Formula & Space group & System & Functional & Remark & Result \\
\hline
HfO4Zr & Pc, no. 7 & F-on-O substitution adjacent to an Y-on-Hf substitution, polar orthorhombic phase, Hf and Zr in alternate (001) planes, charge -1, spin 1/2, on the O site with 1 Hf and 2 Zr at a mean 2.11 Å, about C1 symmetry, nucleus: Zr with 7 O at 2.07 to 2.21 Å, 3.31 Å from the atom with the most spin & HSE06 & hardly checked against measurements for such a metal; this charge is never the stable one; much of the isotropic part may be the PAW potential's error; the isotropic part is numerically unsure by about 3 MHz; the orbital term is left out, and may be large; the isotropic part lacks core polarization & A(⁹¹Zr) principal value (smallest in magnitude) 11.9 MHz; zirconium-91 principal hyperfine coupling (intermediate in magnitude) 20.0 MHz; ⁹¹Zr principal hyperfine coupling constant of largest magnitude 23.7 MHz \\
monoclinic O2Zr & - & Ga-on-Zr substitution adjacent to a Nb-on-Zr substitution, charge +1, spin 1/2, about C1 symmetry, nucleus: Nb with 7 O at 1.93 to 2.31 Å, part of the defect, 4.1 Å from the atom with the most spin & DD-PBE0 on HSE06 geometries & not checked against measurements; a lower, rearranged state exists & ⁹³Nb NQCC -88.1 MHz \\
missing O atom with 2 H atoms added, near the boundary of monoclinic HfO2(001) on amorphous SiO2 & - & 0.7 Å into the monoclinic HfO2 from interface 1 & HSE06 & one site in one model; the passivant doesn't stay bonded at the defect; a nearby site is lower; a lower state of another sort isn't counted; its depth differs with its charge; this method missed its lab check & defect level (+4/+2) measured from the valence band edge of monoclinic HfO2 2.35 eV \\
bare In0.5Ga0.5As(110) & - & Br atom (bonded to In of the surface) of reacted HBr (split into Br (on In) and H (on As)), coverage 0.69 per nm² & HSE06 ΔSCF on r²SCAN+rVV10 geometries & its lab check passed, but had no case like this; the alloy is an ordered stand-in; other products may be lower & EB(Br 3d5/2) (adsorbate-free surface E_vac = 0, calibrated to one experimental line) 72.83 eV \\
tetragonal CNTi2 & I4_1/amd, no. 141 & V_Ti-mediated In_Ti diffusion, an ordered alloy & PBEsol on r²SCAN geometries & not checked against measurements & solute–vacancy binding energy (positive = attractive) 0.14 eV \\
0.25 ML O(fcc)/Ir(111)-(2×2) & - & surface Ir atom (bonded to 9 Ir, and to N of the adsorbate; 1.1 Å below the adsorbate-free surface's top heavy atom) beside intact adsorbed tBuNH2, coverage 0.98 per nm² & PBEsol ΔSCF on r²SCAN+rVV10 geometries & its lab check passed, but had no case like this & EB(Ir 4f7/2) (EF = 0, calibrated to one experimental line) 60.49 eV; Ir 4f7/2 relative binding energy (substrate line set to zero) -0.31 eV \\
O_i point defect near the interface of a-ZrO2 on a-Al2O3 & - & 4.3 Å into the amorphous ZrO2 from interface 1, bonded to 1 O + 2 Zr at charge +2, bonded to 3 Zr at charge -2 & HISS & one site in one model; a metastable level in HSE06; the same calculation in HSE06 missed its lab check & (0/-1) charge transition level above the a-ZrO2 VBM 3.20 eV \\
single Ti adatom at a close-packed step on vicinal Pt(100) & - & - & transition-state theory on PBEsol with r²SCAN+rVV10's prefactor & the same calculation in r2SCAN+rVV10 missed its lab check on barriers; the adatom is metastable, as it's lower once it enters or rearranges the surface & per-path rate constant for adatom hopping on the terrace at 25 °C 3.9e-11 s⁻¹; per-path rate constant for adatom hopping on the terrace at 100 °C 1.6e-06 s⁻¹; per-path rate constant for adatom hopping on the terrace at 250 °C 0.30 s⁻¹; per-path rate constant for adatom hopping on the terrace at 400 °C 250 s⁻¹ \\
4H-SiC & P63mc & As on Si's site next to interstitial H, on the quasi-cubic site of Si, net spin 1 μB at charge +1 and 0 μB at charge 0, in a metastable form at charge +1 & HISS & one charge is never the lowest (negative U); such barriers missed their lab check, and real ones can be far lower & classical activation energy for electron capture at charge +1, from the CC diagram 1.77 eV; Marcus activation energy for electron capture by the defect in charge state +1 1.71 eV; classical hole capture barrier at charge 0 from the configuration coordinate diagram 0.03 eV; Marcus barrier for valence-band hole capture by the 0 charge state 0.02 eV \\
Ru vacancy in a stack of amorphous Al2O3 between Ru(0001) electrodes & - & 4.2 Å inside the electrode from interface 1, at a site bonded to 12 Ru, 10.5×10¹³ per cm² & HSE06 & one site in one model; run without spin; a hybrid's energy for a metal is a doubtful reference; not checked against measurements & E_f(EF = EF,electrode) relative to hcp Ru 3.06 eV \\
P21/c-phase Hf0.5Zr0.5O2 with 3.12% of the cation sites taken by Sc and 1.56% of the anion sites taken by H & - & stress-free, one quasi-random Zr16Hf15ScO63H cell & LDA & not checked against measurements & min(apc, bpc, cpc) 5.070 Å; intermediate edge length of the pseudocubic cell 5.155 Å; pseudocubic long-axis length 5.229 Å \\
rutile (O2Ti) & - & Mo-on-Ti substitution, charge +1, spin 1/2, about Cs symmetry, nucleus: O with 3 Ti at 1.95 Å, 5.44 Å from the atom with the most spin, mean of 2 alike & HSE06 & its structure isn't quite that of the measured centre & ¹⁷O HFC principal value Aii (lowest in magnitude) -1.88 MHz; principal component of A(¹⁷O) with the second-largest magnitude -1.92 MHz; ¹⁷O principal hyperfine coupling constant (largest in magnitude) -2.03 MHz; core spin-polarisation contribution to A_iso(¹⁷O) -0.11 MHz \\
inward B transport at the ε-TaN(10-11) surface terminated by N & - & 1.2 B atoms/nm², from its most stable site up to 2.15 Å deep to that 2.15 to 4.3 Å deep & RPBE on rescaled rev-vdW-DF2 geometries & not checked against measurements; metastable, as a structure with a displaced host atom lies over 1 eV lower; the saddle leads to a state with a displaced host atom; not the effective barrier, as the route passes a lower minimum that would trap the atom & ETS − EIS without zero-point energy 2.78 eV \\
wurtzite ZnO(0001) surface bearing 5.6 bridging OH groups per nm² & - & etch step *Zn + *OH + HF(g) + HF(g) → *Zn-F + HF(g) + H2O(g) (HF turning OH into H2O, with a second HF as the proton's relay), 1.08 nm² cell & r²SCAN+rVV10 & not checked against measurements; the polar slab has an unscreened field; the product is barely a minimum & reaction energy from separated reactants to adsorbed products -2.56 eV; E(both gaseous products desorbed) − E(both adsorbed) 2.14 eV \\
amorphous-phase GeO2 & - & reaction Ge-O + NH3 → Ge-NH2 + H-O of one molecule with one Ge-O bond, at one 1.77 Å bond picked as typical, with the attacked Ge bonded to 4 O, and the leaving O to 2 Ge at an angle of 113° to the bond & transition-state theory on r²SCAN+rVV10 & not checked against measurements; a learned potential made the glass; other bonds change too; the attacked bond doesn't fully break; no tunnelling or back reaction & reaction rate per bond at 400 °C in equilibrium with a gas reservoir at 1 bar (log10 of the value in s⁻¹) -3.1; reaction rate per bond at 900 °C in equilibrium with a gas reservoir at 1 bar (log10 of the value in s⁻¹) 0.5 \\
single Fe adatom at a close-packed step on vicinal Ta(110) & - & - & transition-state theory on PBEsol & the same calculation in r2SCAN+rVV10 missed its lab check on barriers & hopping rate per path along the step edge, at its foot, at 25 °C 9900 s⁻¹; hopping rate per path along the step edge, at its foot, at 100 °C 480000 s⁻¹; hopping rate per path along the step edge, at its foot, at 250 °C 4e+07 s⁻¹; hopping rate per path along the step edge, at its foot, at 400 °C 4.6e+08 s⁻¹ \\